bare (100)-oriented Si0.5Ge0.5 surface reconstructed into a p(2×2) pattern of tilted dimers, reaction PH2(tBu) → PH2* + tBu* (PH2(tBu) = (tert-butyl)phosphine), 1.22 nm² surface unit cell | r2SCAN+rVV10 (remark: one random arrangement of the alloy) | dTS(P–Ge) of the bond formed in the reaction 2.47 Å | dTS(C–Si) of the bond formed in the reaction 2.81 Å | P–C separation at the saddle point for the bond that breaks 2.80 Å | lower limit of the transition-state imaginary frequency 187 cm-1